Computed values

Q: What does r2SCAN+U give for Ca$_2$NiSbO$_6$ in P-1, No. 2?
A: The density is 5.20 g/cc and the energy above the convex hull of competing phases is 43 meV atom⁻¹.

Q: What does DFT-PBE give for Fe2O3 in P6/mmm?
A: The density is 2.32 g/cc, the energy above the convex hull of competing phases is 289 meV atom⁻¹, the cohesive energy is 4.83 eV per atom and the DOS(E$_F$) is 0.50 per eV per atom.
Experiment gives Fe2O3 (R-3c) a cohesive energy of 5.04 eV per atom (heats of formation). Experiment gives Fe2O3 (haematite, R-3c) a density of 5.2 g/cm³.

Task: estimate the DFT-r2SCAN result for ZrNi$_3$B$_2$ (zirconium nickel boride) in P6/mmm, No. 191.
Answer: density 7.63 g/cc, cohesive energy 5.81 eV per atom and DOS(E$_F$) 0.659 per eV per atom

Task: estimate the r2SCAN+U result for CrMoO$_4$ (chromium molybdenum oxide) in Pm, No. 6.
Answer: density 5.23 g/cc and energy above the convex hull of competing phases 63 meV atom⁻¹

Q: What does DFT-r2SCAN give for K$_3$LiIrO$_4$ (potassium lithium iridium oxide) in C2/c, No. 15?
A: The density is 4.30 g/cc, the energy above the convex hull of competing phases is -41 meV atom⁻¹ and the cohesive energy is 4.03 eV per atom.

Task: estimate the r2SCAN+rVV10 result for KLaO$_2$ (potassium lanthanum oxide) in R-3m, No. 166.
Answer: density 4.76 g/cc, energy above the convex hull of competing phases -115 meV atom⁻¹ and cohesive energy 5.62 eV per atom
Experimentally, KLaO2 (R-3m) has a density of 4.72 g/cm³ (α-NaFeO2 type, X-ray density).

Task: estimate the DFT-r2SCAN result for PbTa2O6 in P4/mmm (no spin).
Answer: density 8.86 g/cc and cohesive energy 6.71 eV per atom

Q: What does DFT-r2SCAN give for CoMn$_2$O$_4$ (cobalt manganese oxide) in I4$_1$/amd, No. 141?
A: The density is 5.18 g/cc, the energy above the convex hull of competing phases is -5 meV atom⁻¹, the cohesive energy is 5.07 eV per atom and the DOS(E$_F$) is 0.07 per eV per atom.